{"compound": "AlMe3 adsorbed on α-cristobalite SiO2(101) with 4.9 OCH3 per nm²", "system": "coverage 0.61 per nm², intact", "method": "RPBE-D3//r2SCAN+rVV10", "remark": "not checked against measurements; counts from the monomer, though the vapour can be largely dimers; at best metastable, as a reacted form is lower in r2SCAN+rVV10", "E_ad (negative values indicate attraction to the surface) [eV]": -0.78}